Simulation summary

Ta2W2Mo (I4mm) | EAM (force field) (remark: without LO-TO splitting) | highest-frequency Γ mode without LO–TO splitting: 202 cm⁻¹
ordered Hf0.5Zr0.5N (C2/m) | PET-OMAD-S (machine-learned potential) (remark: without LO-TO splitting) | highest-frequency Γ mode without LO–TO splitting: 549 cm⁻¹